Computed values

With r2SCAN meta-GGA, we obtain for Ba3Rh2HfO9 (P-3m1) a states at the Fermi level of 0.53 per eV per atom.